Simulation summary

compound	symmetry	theory	shear modulus [GPa]	Young's modulus [GPa]
MnCo5Ga4	C2/m, no. 12	DFT-r2SCAN	87	223
Ag5Al	C2/m, no. 12	DFT-r2SCAN	27	74
Mg5Nb4O15	P-3c1, no. 165	DFT-r2SCAN	41	114
LiNi4Cu7	P4mm	DFT-r2SCAN	64	169
Mn2NbS6	C2/m, no. 12	r2SCAN+rVV10	20	51
Wadsley–Roth Nb12WO33	-	DFT-r2SCAN	68	181
ScPt2Si	Pnma, no. 62	DFT-r2SCAN	69	183
ordered SnSe0.25S0.75	Pm, no. 6	r2SCAN+rVV10	21	52
PuFeSi2	P2_1/m, no. 11	DFT-r2SCAN	87	210
Zr3Ge2	P4/mbm, no. 127	DFT-PBEsol	87	215
FeNi12Ge3	Im-3m	DFT-r2SCAN	94	246
Ba3Sb2O	Pbam, no. 55	r2SCAN+rVV10	22	54
Rb2SiF6 (rubidium fluorosilicate)	Fm-3m, no. 225	r2SCAN+rVV10	10	27
Rh2Te3	R-3c	DFT-r2SCAN	45	118
B2 RuGa	-	DFT-r2SCAN	104	270
Dy2FeN3	Immm, no. 71	r2SCAN+U	122	299
Ca3Ni7B2	R-3m, no. 166	DFT-r2SCAN	59	151
Sr2Ca4N3Cl3	P-3m1, no. 164	DFT-r2SCAN	39	96
Na4US5	I4/m, no. 87	DFT-r2SCAN	21	51
TiW7	P4/mmm, no. 123	DFT-r2SCAN	134	347
Sc2VAl3	R-3m, no. 166	DFT-r2SCAN	72	173
C4H4O3N2	P2_12_12_1, no. 19	r2SCAN+rVV10	8	20
Zn3Mo2O9	P21/m	DFT-PBEsol	27	67
scheelite-type PWO	I4_1/a, no. 88	DFT-r2SCAN	26	71